compound & space group & system & theory & result \\
\hline
alpha-Al$_2$O$_3$ & R-3c & calcium-carbon pair (Ca$_{Al}$–C$_{O}$), charge +1, C1 symmetry & r²SCAN & mean distance from C to 2 O neighbours (for the defect's C, 80-site cell, one k-point) 1.533 Å; net spin moment 0 μB \\
monoclinic HfO$_2$ & P2$_1$/c & scandium-carbon pair (Sc$_{Hf}$–C$_{O}$), charge +3, at a 3-fold site of O, C1 symmetry & HSE06 at r2SCAN's lattice & mean distance from C to 2 O neighbours (for the defect's C) 1.320 Å \\
quartz (SiO$_2$) & P3$_2$21 & lithium-carbon pair (Li$_{i}$–C$_{Si}$), charge 0, C1 symmetry & PBEsol at r2SCAN's lattice & mean distance from C to 2 O neighbours (for the defect's C) 1.346 Å \\
baddeleyite (ZrO$_2$) & - & magnesium-carbon pair (Mg$_{Zr}$–C$_{O}$), charge +2, at a 3-fold site of O, C1 symmetry & r²SCAN & mean distance from C to 2 O neighbours (for the defect's C) 1.319 Å; net spin moment 0 μB \\
β-Ga$_2$O$_3$ & C2/m & carbon-beryllium pair (C$_{O}$–Be$_{Ga}$), charge +3, at a 6-fold site of Ga and a 4-fold site of O, C1 but nearly Cs symmetry & r²SCAN & mean distance from C to 2 O neighbours (for the defect's C) 1.287 Å; bond length Be-O (the shortest at the defect) 1.560 Å; net spin moment 0 μB \\